Si(111), H-capped at every top Si atom, with I in place of 7.8 H per nm², reaction H(surface) + HI(g) → I(surface) + H2(g), surface unit cell of 1.15 nm² by rev-vdW-DF2//r2SCAN+rVV10 (remark: r2SCAN+rVV10 missed its lab check on metals) => mean reaction energy (from zero up to this coverage) -0.67 eV, mean reaction energy (from 5.2 per nm² up to this coverage) -0.32 eV
pristine rutile TiO2(110) after substitution of 2 F for each of 5.2 O/nm², reaction O(surface) + 2 HF(g) → 2 F(surface) + H2O(g), surface unit cell of 1.15 nm² by rev-vdW-DF2//r2SCAN+rVV10 (remark: not checked against measurements; sensitive to the slab's thickness) => mean reaction energy (from zero up to this coverage) -1.33 eV, mean reaction energy (from 3.5 per nm² up to this coverage) -0.96 eV
rearranged form of bare monoclinic HfO2(001), after replacing 5.7 O per nm² by 2 F each, reaction O(surface) + F2(g) → 2 F(surface) + 1/2 O2(g), 1.05 nm² cell by RPBE//r2SCAN+rVV10 (remark: not checked against measurements) => mean reaction energy (from zero up to this coverage) -4.81 eV
initially bare a-Al2O3 after replacement of 5.4 O/nm² with Cl (2 Cl per O replaced), reaction O(surface) + Cl2(g) → 2 Cl(surface) + 1/2 O2(g), surface unit cell of 1.11 nm² by r2SCAN+rVV10 (remark: not checked against measurements; a rebuilt layer, which a real surface needn't reach; one patch of a glass that a learned potential made) => mean reaction energy (from zero up to this coverage) -0.26 eV
N/Cu(111) with 6.1 N atoms nm⁻² adsorbed on the originally clean surface, reaction 1/2 N2(g) → N(surface), surface unit cell of 0.66 nm² by r2SCAN+rVV10 (remark: this method missed its lab check; a rebuilt layer, which a real surface needn't reach) => mean reaction energy (from zero up to this coverage) 1.02 eV, mean reaction energy (from 4.6 per nm² up to this coverage) 1.31 eV
initially bare Ru(0001), after adsorbing 23.8 O per nm², reaction O(g) → O(surface), 0.76 nm² cell by rev-vdW-DF2//r2SCAN+rVV10 (remark: r2SCAN+rVV10 missed its lab check; a rebuilt layer, which a real surface needn't reach; r2SCAN+rVV10's magnetism here may be an artefact) => mean reaction energy (from zero up to this coverage) -4.82 eV
β-Ga2O3(010) prehydroxylated to 5.8 terminal and 5.8 bridging OH per nm² and then modified by exchanging 5.8 OH per nm² for F, reaction OH(surface) + 1/2 F2(g) → F(surface) + 1/2 O2(g) + 1/2 H2(g), surface unit cell of 1.37 nm² by HSE06//r2SCAN+rVV10 (remark: not checked against measurements) => mean reaction energy (from zero up to this coverage) -0.61 eV
N/Mo(100) with 7.6 N atoms nm⁻² adsorbed on the originally clean surface, reaction 1/2 N2(g) → N(surface), surface unit cell of 0.79 nm² by rev-vdW-DF2//r2SCAN+rVV10 (remark: r2SCAN+rVV10 missed its lab check; r2SCAN+rVV10's magnetism here may be an artefact) => mean reaction energy (from zero up to this coverage) -2.10 eV, mean reaction energy (from 5.1 per nm² up to this coverage) -1.15 eV
initially bare Ge(100), with buckled dimers (p(2×2)), after adsorbing 9.4 Br per nm², reaction HBr(g) → Br(surface) + 1/2 H2(g), 1.28 nm² cell by rev-vdW-DF2//r2SCAN+rVV10 (remark: r2SCAN+rVV10 missed its lab check on metals; a rebuilt layer, which a real surface needn't reach) => mean reaction energy (from zero up to this coverage) -0.95 eV
initially bare bixbyite In2O3(111), after replacing 0.6 O per nm² by S, reaction O(surface) + 1/2 S2(g) → S(surface) + 1/2 O2(g), surface unit cell of 1.78 nm² by RPBE//r2SCAN+rVV10 (remark: not checked against measurements) => mean reaction energy (from zero up to this coverage) 0.48 eV
initially bare Si0.5Ge0.5(100), with buckled dimers (p(2×2)), after adsorbing 4.9 HF per nm², reaction HF(g) → HF(surface, split or whole), surface unit cell of 1.23 nm² by r2SCAN+rVV10 (remark: this method missed its lab check on metals; a rebuilt layer, which a real surface needn't reach; one random arrangement of the alloy) => mean reaction energy (from zero up to this coverage) -2.39 eV, mean reaction energy (from 3.3 per nm² up to this coverage) -1.69 eV
F/InP(110) with 2.7 F atoms nm⁻² adsorbed on the originally clean surface, reaction 1/2 F2(g) → F(surface), surface unit cell of 1.47 nm² by HSE06//r2SCAN+rVV10 (remark: r2SCAN+rVV10 missed its lab check on metals; a rebuilt layer, which a real surface needn't reach) => mean reaction energy (from zero up to this coverage) -3.32 eV, mean reaction energy (from 1.4 per nm² up to this coverage) -3.63 eV